We ran DFT-r2SCAN on B1 zinc oxide (-1.5% uniaxial strain parallel to [111]) and found that its strain energy is 1.673 meV atom⁻¹ and its axial stress under uniaxial loading (tensile positive) is -3.642 GPa.

We ran DFT-PBEsol on LiTlCl2 (Cmcm) (+3% biaxial strain in the (010) plane, other dimensions held) and found that its strain energy is 6.464 meV atom⁻¹ and its avg. in-plane stress (+ = tension) is 1.306 GPa.

When B$_{2}$NP (P3m1) ((11-20) in-plane biaxial strain of +3%) is calculated with MACE-MPA-0 (machine-learned potential), the strain energy is 21.65 meV atom⁻¹ and the avg. in-plane stress (+ = tension) is 12.81 GPa.

We ran Vashishta (force field) on 8H-silicon carbide (-1.5% uniaxial strain parallel to [0001]) and found that its strain energy is 2.357 meV atom⁻¹ and its axial stress under uniaxial loading (tensile positive) is -4.809 GPa.

We ran DFT-PBEsol on Ge5Si (P3m1) (-0.8% uniaxial strain along [0001]) and found that its strain energy is 0.668 meV atom⁻¹ and its axial stress under uniaxial loading (tensile positive) is -1.199 GPa.

When F$_{2}$HNa$_{3}$ (Immm) (-0.8% uniaxial strain parallel to [001]) is calculated with SevenNet-0 (machine-learned potential), the strain energy is 0.153 meV atom⁻¹ and the axial stress under uniaxial loading (tensile positive) is -0.465 GPa.

We ran PET-MAD-S 1.6 (machine-learned potential) on MgCd4S5 (R3m) (-3.6% biaxial strain in the (11-20) plane) and found that its strain energy is 16.53 meV atom⁻¹ and its avg. in-plane stress (+ = tension) is -2.881 GPa.

We ran MS-B86bl on Hf2S (P63/mmc) (-0.75% biaxial strain in the (0001) plane) and found that its strain energy is 1.793 meV atom⁻¹ and its avg. in-plane stress (+ = tension) is -1.743 GPa.

We ran spline MEAM (force field) on Si (Ia-3) (+1% biaxial strain in the (110) plane) and found that its strain energy is 3.687 meV atom⁻¹ and its avg. in-plane stress (+ = tension) is 2.939 GPa.

When GeKMg$_{3}$P$_{4}$Rb (P2) (uniaxially strained by +2.4% along [001], zero transverse strain) is calculated with PET-MAD-S 1.6+D3(BJ) (machine-learned potential), the strain energy is 1.746 meV atom⁻¹ and the axial stress under uniaxial loading (tensile positive) is 0.901 GPa.

We ran Stillinger-Weber (force field) on Hg$_{2}$SeTe (P3m1) (+2.25% uniaxial strain parallel to [1-100]) and found that its strain energy is 2.182 meV atom⁻¹ and its axial stress under uniaxial loading (tensile positive) is 1.016 GPa.

We ran PET-OMAD-S (machine-learned potential) on Si$_{5}$Sn (I-4m2) (uniaxially strained by +3% along [001], zero transverse strain) and found that its strain energy is 6.864 meV atom⁻¹ and its axial stress under uniaxial loading (tensile positive) is 3.329 GPa.

When Ti2AlC (R-3m) (-1.5% biaxial strain in the (11-20) plane, other dimensions held) is calculated with PET-OMat-S (machine-learned potential), the strain energy is 6.519 meV atom⁻¹ and the avg. in-plane stress (+ = tension) is -5.136 GPa.

When Cd$_{4}$SeTe$_{4}$Zn (I-4m2) ((001) in-plane biaxial strain of -1.5%) is calculated with Stillinger-Weber (force field), the strain energy is 3.211 meV atom⁻¹ and the avg. in-plane stress (+ = tension) is -1.092 GPa.

When Mg2CdZn3Te6 (P3m1) (+1.6% biaxial strain in the (0001) plane) is calculated with DFT (LDA), the strain energy is 3.964 meV atom⁻¹ and the avg. in-plane stress (+ = tension) is 1.283 GPa.

We ran r2SCAN+D4 on AgGa$_{4}$InS$_{4}$Se$_{4}$ (P-42m) (under +1.5% shear between [110] and [001]) and found that its strain energy is 0.310 meV atom⁻¹ and its shearing stress is 0.279 GPa.

We ran PET-OMat-S (machine-learned potential) on CoPtW (Imm2) (-1% uniaxial strain parallel to [010]) and found that its strain energy is 0.648 meV atom⁻¹ and its axial stress under uniaxial loading (tensile positive) is -1.386 GPa.

When BiCdCs (P4/nmm) (under +5.4% shear between [100] and [001]) is calculated with SevenNet-0 (machine-learned potential), the strain energy is 1.485 meV atom⁻¹ and the shearing stress is 0.257 GPa.

We ran DFT (LDA) on Ge$_{2}$N$_{2}$O (Imm2) ((001) biaxial strain, ε$_{∥}$ = +1.6%, ε$_{⊥}$ = 0) and found that its strain energy is 5.146 meV atom⁻¹ and its avg. in-plane stress (+ = tension) is 3.917 GPa.

When PtRh$_{2}$Ru (I-4m2) (+0.5% uniaxial strain parallel to [001]) is calculated with PET-OMat-S (machine-learned potential), the strain energy is 0.317 meV atom⁻¹ and the axial stress under uniaxial loading (tensile positive) is 1.377 GPa.

When NaRhS$_{2}$ (P-3m1) (-1% uniaxial strain parallel to [11-20]) is calculated with r2SCAN+D3(BJ)-ATM, the strain energy is 0.742 meV atom⁻¹ and the axial stress under uniaxial loading (tensile positive) is -1.351 GPa.

When Ag$_{2}$GaInSe$_{2}$Te$_{2}$ (C2) ((001) biaxial strain, ε$_{∥}$ = +3%, ε$_{⊥}$ = 0) is calculated with DFT-r2SCAN, the strain energy is 16.12 meV atom⁻¹ and the avg. in-plane stress (+ = tension) is 2.732 GPa.

When Ag$_{4}$S$_{7}$Te (P1) ((001) in-plane biaxial strain of +1.2%) is calculated with PET-OMat-S (machine-learned potential), the strain energy is 0.907 meV atom⁻¹ and the avg. in-plane stress (+ = tension) is 0.536 GPa.

We ran PET-OMat-S (machine-learned potential) on CsErS2 (R-3m) (+2.4% biaxial strain in the (0001) plane) and found that its strain energy is 8.907 meV atom⁻¹ and its avg. in-plane stress (+ = tension) is 2.001 GPa.

When wurtzite indium antimonide (P6$_{3}$mc) ((0001) in-plane biaxial strain of -4.5%) is calculated with DFT-r2SCAN, the strain energy is 46.89 meV atom⁻¹ and the avg. in-plane stress (+ = tension) is -4.999 GPa.

We ran rigid-ion Morse (force field) on Ba$_{4}$Ge$_{3}$O$_{10}$ (I4/mmm) (-0.75% uniaxial strain parallel to [110]) and found that its strain energy is 0.512 meV atom⁻¹ and its axial stress under uniaxial loading (tensile positive) is -1.702 GPa.

When HfS$_{5}$SeSn$_{2}$ (Cm) (-4.5% uniaxial strain parallel to [001]) is calculated with r2SCAN+D3(BJ), the strain energy is 5.689 meV atom⁻¹ and the axial stress under uniaxial loading (tensile positive) is -1.913 GPa.

We ran DFT-PBEsol on InN$_{2}$Sc (R-3m) ((0001) in-plane biaxial strain of +1.6%) and found that its strain energy is 7.963 meV atom⁻¹ and its avg. in-plane stress (+ = tension) is 6.631 GPa.

When NiAs-type titanium monoselenide (P6$_{3}$/mmc) ((11-20) in-plane biaxial strain of -1%) is calculated with HISS (remark: doubtful: the reference from which the result counts may be unsound), the strain energy is -1.091 meV atom⁻¹.

We ran DFT (LDA) on RbK2InCl4 (P2/m) (-1.5% biaxial strain in the (001) plane) and found that its strain energy is 1.016 meV atom⁻¹ and its avg. in-plane stress (+ = tension) is -0.369 GPa.

We ran PET-OMAD-S+D3(BJ) (machine-learned potential) on TiGeO4 (I-4m2) (+1.2% biaxial strain in the (001) plane) and found that its strain energy is 2.751 meV atom⁻¹ and its avg. in-plane stress (+ = tension) is 3.347 GPa.

We ran PET-OMat-S (machine-learned potential) on CuGe$_{3}$NiO$_{8}$ (Cm) ((100) in-plane biaxial strain of -2.25%) and found that its strain energy is 13.21 meV atom⁻¹ and its avg. in-plane stress (+ = tension) is -9.040 GPa.